First-principles data

We ran DFT (PBEsol) on TaVIr2 (P4/mmm) (P4/mmm order with 100% unlike pairs) (remark: doubtful) and found that its total energy minus that of the P4/mmm configuration in which 0% of pairs are unlike is -0.247 meV/atom.